First-principles data

crystal; system; theory; remark; result
zinc blende Ge0.5Si0.5; H_i defect, ordered structure, -1 charge state, electron-phonon scattering neglected; r2SCAN + T-matrix and Boltzmann transport; "this method missed its lab check on dopants that give free carriers; the real, disordered material conducts heat much less well"; "k_L (300 K, defect conc. 1e17 cm⁻³) 128 W m-1 K-1; k_L (300 K, defect conc. 1e18 cm⁻³) 127 W m-1 K-1; κ_ph (T = 300 K, n_def = 1 × 10¹⁹ cm⁻³) 119 W m-1 K-1; phonon thermal conductivity at 300 K and a defect density of 1 × 10²⁰ cm⁻³ 81.5 W m-1 K-1; lattice thermal conductivity (LTC) with 1 × 10^21 defects/cm^3 at T = 300 K 34.7 W m-1 K-1"
Mo segregated at the Σ9 (221)[1-10] symmetric tilt grain boundary in fcc Cu; most stable site, solute coverage of 1 atom per 0.77 nm²; r2SCAN; -; "closest Mo-Cu separation at the solute atom 2.43 Å; Bader charge of solute Mo 0.63 e; magnetic moment of the Mo solute (Hirshfeld) 0.67 μ_B; Voronoi volume of the Mo solute 13.5 Å3"
AlN; Ge_Al defect, total spin moment of 0 μB in the +1 charge state and 1 μB in the 0 charge state; HISS; one charge is never the lowest (negative U); "mass-weighted displacement ΔQ between charge states +1 and 0 2.42 amu^½ Å; ΔR_max between charge states +1 and 0 0.21 Å"
amorphous InGaZnO4 generated with a cooling rate of 3 K/ps; Ga atom (bonded to 5 O at 1.89 to 2.14 Å), melt-quench model no. 1, without defects; LAK on r2SCAN geometries; "such values missed their lab check; a learned potential made the glass"; ⁷¹Ga C_Q 10.4 MHz
CH3C(CH3)O(ads) → CH3C(CH2)O(ads) + H(ads) on TiN(100) with mixed N/Ti termination; -; optB88-vdW//rev-vdW-DF2; the same calculation in rev-vdW-DF2 missed its lab check; "energy barrier for the surface reaction from the adsorbed initial state 1.09 eV; transition-state energy referenced to the vapour-phase reactant -0.06 eV"
2H-Se2W; I_Se defect; r2SCAN+rVV10 with HSE06 band edges; "such peaks were too low in GaN; this method missed its lab check on levels"; E_em (radiative h⁺ capture, initial charge 0) 1.16 eV
the gas-phase dissociative ionization e⁻ + CHF=CH → CHFC⁺ + H + 2 e⁻; parent molecule: 2-fluorovinyl radical; B2GP-PLYP-D3(BJ)//ωB97X-D3(BJ); not checked against measurements; thermochemical threshold E_th(0 K) 15.07 eV
clean (110) surface of RuAl; "surface Ru atom (bonded to 6 Al and 4 Ru, and to S of the adsorbate; 0.1 Å above the adsorbate-free surface's top heavy atom; one of 2 alike) beside intact adsorbed SO2, adsorbate coverage of 1.00 per nm²"; r2SCAN ΔSCF on r2SCAN+rVV10 geometries; its lab check passed, but had no case like this; "Ru 3d5/2 BE shift from the substrate signal 0.19 eV; Ru 3d5/2 core-level shift excluding final-state screening, relative to the same line of the substrate 0.21 eV; final-state term of ΔE_B(Ru 3d5/2) relative to the substrate peak -0.02 eV"